Calculated properties

We ran LDA on a silicon-on-gallium substitution (site 1 of 5) in InGa5N6 (space group P3m1, no. 156) (1/15 substitution) (remark: doubtful: it includes the strain energy of another functional's geometry) and found that its substitution energy is -0.31 eV.

We ran MACE-MPA-0 (machine-learned potential) on Sb substituting for Se (site 2 of 2) in SnSSe (space group C2) (1 in 8) and found that its substitution energy is 1.33 eV.

When As substituting for Ge in Si7Ge (space group Cm) (1 in 4) is calculated with LDA (remark: doubtful: it includes the strain energy of another functional's geometry), the substitution energy is 0.31 eV.

We ran LDA on a selenium-on-phosphorus substitution (site 1 of 4) in ordered In0.8Ga0.2P0.8As0.2 (space group Cm, no. 8) (1/12 substitution) (remark: doubtful: it includes the strain energy of another functional's geometry) and found that its substitution energy is 0.05 eV.